First-principles data

| Formula | Space group | System | Method | Remark | Result | experiment |
|---|---|---|---|---|---|---|
| Ga₂PSb | R-3m | - | RPBE+D3 | doubtful: it includes the strain energy of another functional's geometry | ΔH_f -0.04 eV atom⁻¹ | - |
| Ge₂N₂O | Cmc2₁ | H atom occupying an O lattice site (H_O), 16.7% H | PBE | - | net magnetic moment of the simulation cell (spin only) 1 Bohr magnetons; maximum spin magnetic moment on a single atom 0.116 Bohr magnetons | - |
| Al₂BGaNP₃ | Amm2 | - | PBEsol | doubtful | Θ_D (elastic) 617.0 K | - |
| HfSnSiGeO8 | I-4 | - | MACE-MPA-0 (machine-learned potential) | - | Θ_D (elastic) 524.4 K | - |
| B₂CSe | R3m | sheet, 1 layer | r²SCAN+rVV10 | doubtful | conduction band minimum below the vacuum level 3.42 eV | - |
| CGeSi₂ | Cm | neutral Si-on-C antisite defect (Si_C), under +2% of biaxial strain in the (10-10) plane (on the ordered crystal's own axes), 32-atom cell | LDA | - | DOS within ~0.4 eV of E_F 0.191 states/eV per atom | - |
| C₃GeO₁₆Si₄ | C2 | - | PBEsol | - | electron effective mass 1.00 m0 | - |
| AlC₄Nb₆Si | P-6m2 | neutral Al-site vacancy (V_Al), 48-atom cell, from the pure elements | PET-OMAD-S (machine-learned potential) | - | defect formation enthalpy ΔH_f 2.60 eV | - |
| InGaSSe | R3m | - | PBE+D3(BJ) | - | atomic volume 25.0 Å3/atom | - |
| ZrSn2S6 | - | neutral S vacancy (next to 2 Sn and 1 Zr) in a sheet, 27-atom cell | PBE | - | calculated width of the largest electronic gap close to E_F 0.642 eV; calculated gap between the highest occupied and lowest unoccupied levels 0.642 eV | - |
| Ga₄SSe₂Te | P3m1 | - | RPBE | - | calculated width of the largest electronic gap close to E_F 0.709 eV; calculated gap between the highest occupied and lowest unoccupied levels 0.709 eV | - |
| GeNiPtSi | Pmn2₁ | - | PBEsol | - | cell length a 3.536 angstrom; length of lattice vector b 5.437 angstrom; lattice constant c 5.886 angstrom; crystal density 10.40 g/cm^3; mean distance to the closest neighbouring atom 2.369 angstrom; minimum interatomic distance 2.334 angstrom | - |
| HgPSe₃ | C2/c | sheet, 2 layers | r²SCAN+D3(BJ) | - | mean distance to the closest neighbouring atom 2.265 angstrom; thickness between the outermost atoms 11.13 angstrom; average interlayer spacing 6.798 angstrom | - |
| AgInY | I4mm | (110) slab, 4.9 Å film | PBE | - | mean distance to the closest neighbouring atom 2.989 angstrom; slab thickness d between the centres of the outermost atoms 2.538 angstrom; minimum interatomic distance 2.941 angstrom | - |
| GaInSe₂ | P6₃mc | Ge atom occupying a Ga lattice site (Ge_Ga), under -1.5% of biaxial strain in the (0001) plane, 1 in 8 | PBE+D3(BJ) | doubtful: the moment doesn't fit the electron count, so bands are partly filled on this k-mesh | net magnetic moment of the simulation cell (spin only) 0.689 Bohr magnetons; maximum spin magnetic moment on a single atom 0.073 Bohr magnetons | - |
| MoS₄V | Pmmn | sheet, 1 layer | PBE+D3(BJ) | - | workfunction 5.91 eV | - |
| AsIn₃Sb₂ | Imm2 | (010) slab, 6.9 Å film | PBE | - | conduction band minimum below the vacuum level 4.32 eV | - |
| C₆Hf₅Ti | C2/m | - | PET-MAD-S 1.6 (machine-learned potential) | - | ΔH_f -1.10 eV atom⁻¹ | - |
| cubic silver oxide | Pn-3m | (111) slab, 5.4 Å film | HSE06 | - | ionization energy 5.96 eV | - |
| CsKSe₃ | Cmc2₁ | - | PBE | - | speed of sound (longitudinal, polycrystalline) 2.310 km s⁻¹; isotropic aggregate V_S 1.288 km s⁻¹; Θ_D (elastic) 128.9 K | - |
| FeLa₂O₂S₂ | C2/m | - | PET-OMat-S (machine-learned potential) | - | atomic volume 19.0 Å3/atom | - |
| AlInN₁₀Sc₈ | P2/m | - | LAK | doubtful: it includes the strain energy of another functional's geometry | Sc₄InN₅–Sc₄AlN₅ mixing energy (R-3m endmembers as reference) 14.56 meV per atom | - |
| LuFeGaO4 | Cm | - | r2SCAN | - | magnetic moment 0.58 Bohr magnetons per atom | - |
| vanadium nitride | P6₃/mmc | (10-10) slab, 9.5 Å film | RPBE | - | workfunction 3.87 eV | VN (Fm-3m): work function 3.56 eV |